We ran HISS+SOC on a (110)-oriented film of LaYInGa (~8 Å thick, outermost In replaced by Pb) and found that its vacuum work function is 3.76 eV.
When the (110) surface of Heusler ScPd$_2$Al (4.5-Å-thick slab) is calculated with HSE06, the vacuum work function is 3.57 eV.
When the (100) surface of BaMg$_2$AgSi in I4mm (4.5-Å-thick slab) is calculated with HSE06, the vacuum work function is 2.33 eV.
We ran HSE06 on the (11-20) surface of Zr$_3$N$_2$ in R3m (6.4-Å-thick slab) and found that its vacuum work function is 3.31 eV.
We ran r²SCAN+rVV10 on the (11-20) surface of kotulskite (PdTe) in P63/mmc (8.3 Å film) and found that its vacuum work function is 4.89 eV.
When the (10-10) surface of Ni$_3$Cu$_2$Ga in P-3m1 (10.3-Å-thick slab) is calculated with r²SCAN, the vacuum work function is 4.70 eV.
When the (11-20) surface of Pt$_2$CuIn$_4$ in R-3m (6.4-Å-thick slab) is calculated with HSE06, the vacuum work function is 4.28 eV.
When Pb substituting for As in a sheet of SnAsTe3 (1 in 7) is calculated with SCAN+rVV10 (remark: doubtful: the cells may differ in a second way, such as a distortion that only some of them made, so their differences needn't come from the stated change), the vacuum work function is 5.05 eV.
When the (100) surface of Pr$_2$Fe$_2$O$_3$Se$_2$ in I4/mmm (3.9-Å-thick slab) is calculated with PBEsol+SOC, the vacuum work function is 4.19 eV.
When the (010) surface of Sc$_2$MnFeCGe$_2$ in Cm (3.7-Å-thick slab) is calculated with PBEsol, the vacuum work function is 4.25 eV.
When the (110) surface of RhPtNiGa in F-43m (6.3-Å-thick slab) is calculated with HSE06 (remark: doubtful), the vacuum work function is 4.64 eV.
When the (11-20) surface of TaWCN in P-6m2 (5.8-Å-thick slab) is calculated with HSE06, the vacuum work function is 4.63 eV.
We ran PBEsol on the (100) surface of Hf2Nb2CN2 in Imm2 (8.8 Å film) and found that its vacuum work function is 3.24 eV.
We ran HSE12s on the (001) surface of CoCu8 in I4/mmm (5.3 Å film) and found that its vacuum work function is 4.38 eV.
We ran PBEsol on the (110) surface of ZrAu$_2$Al in Fm-3m (9.3-Å-thick slab) and found that its vacuum work function is 4.59 eV.
When the (10-11) surface of Ti$_7$Cr$_6$ in R-3m (4.1-Å-thick slab) is calculated with HSE06, the vacuum work function is 3.44 eV.
When the (110) surface of NiAu4Ag in P4/mmm (8.1 Å film) is calculated with r²SCAN+rVV10, the vacuum work function is 5.02 eV.
When a (10-10)-oriented film of Zr$_2$NiZn$_3$ (approximately 9 Å thick, indexed in the ordered unit cell, with Li on the outermost Zn sites) is calculated with HSE12 (remark: doubtful), the vacuum work function is 3.34 eV.
We ran mBEEF on the (110) surface of Ta$_3$Au in P4/mmm (7.1-Å-thick slab) and found that its vacuum work function is 4.60 eV.
We ran LDA on an atomically thin sheet of NbS$_2$ (niobium disulfide) in R-3m (thickness of 2 layers) and found that its vacuum work function is 5.58 eV.
We ran HSE06 on the (11-20) surface of ScAgSn in P-6m2 (11.7-Å-thick slab) and found that its vacuum work function is 4.27 eV.
When the (010) surface of YSc5S6 in C2/m (16.5 Å film) is calculated with HISS+SOC, the vacuum work function is 2.89 eV.
We ran PBEsol on a (11-20)-oriented film of PdAuCuSn$_2$ (approximately 9 Å thick, indexed in the ordered unit cell, with Bi on the outermost Sn sites) and found that its vacuum work function is 4.39 eV.
When the (110) surface of Y2SbTe in P4/mmm (9.2 Å film) is calculated with HSE06 (remark: doubtful), the vacuum work function is 3.12 eV.
When the (100) surface of Mg2Ag2In in P4/mbm (7.5 Å film) is calculated with PBEsol, the vacuum work function is 3.90 eV.
We ran PBEsol on the (010) surface of Fe$_2$Zr$_3$Si$_4$ in C2/m (7.8-Å-thick slab) and found that its vacuum work function is 4.42 eV.
When the (010) surface of Ca3Zn2Si4 in C2/m (8.2 Å film) is calculated with SOGGA, the vacuum work function is 3.49 eV.
We ran LDA on the (101) surface of La$_4$AgAl in P4/mmm (10.9-Å-thick slab) and found that its vacuum work function is 2.79 eV.
When the (110) surface of LaY$_2$Cu in P4/mmm (9.9-Å-thick slab) is calculated with mBEEF, the vacuum work function is 3.01 eV.
When the (110) surface of MgZrRhIn in F-43m (4.6-Å-thick slab) is calculated with LDA+SOC, the vacuum work function is 3.99 eV.
When the (101) surface of Sr$_2$Cu in I4/mmm (11.0-Å-thick slab) is calculated with HISS, the vacuum work function is 2.62 eV.
We ran PBEsol on the (100) surface of Pt$_7$Ni$_4$ in P-1 (13.6-Å-thick slab) and found that its vacuum work function is 5.39 eV.